Simulation summary

Formula & Space group & System & Theory & Remark & Minimum phonon frequency over q-points commensurate with a small supercell at an average linear strain of 18% (excluding acoustic modes at Γ, imaginary given as negative) [THz] \\
\hline
SiO$_2$ & #152 & α-quartz phase, under hydrostatic tensile stress & r2SCAN meta-GGA & the structure may change to another form before the highest stress & 4.05 \\